Q: What does r2SCAN+rVV10 give for Cl6 Cs2 K1 Np1 in R-3m?
A: The volume per atom is 35.9 Å3/atom.

Q: What does r2SCAN+rVV10 give for Cs2TaSeBr5 in I4mm?
A: The volume per atom is 33.7 Å3/atom.

Q: What does r2SCAN+rVV10 give for Br6 Ga1 Pa1 Rb1 in P-31c?
A: The volume per atom is 39.0 Å3/atom.

Q: What does r2SCAN+U give for Fe3 Mg2 Mo5 O30 Sr10 in P-1?
A: The volume per atom is 12.3 Å3/atom.

Task: estimate the r2SCAN result for Cu1 K1 S3 Zr1 in Cmcm.
Answer: volume per atom 21.6 Å3/atom

Task: estimate the r2SCAN+U result for Mn1 O12 P3 Ti2 in R-3c.
Answer: volume per atom 12.5 Å3/atom

Q: What does r2SCAN+rVV10 give for Au1 K1 Np1 S3 in Cmcm?
A: The volume per atom is 24.2 Å3/atom.

Q: What does r2SCAN give for Co1 Ir6 Ru1 in P4/mmm?
A: The volume per atom is 13.8 Å3/atom.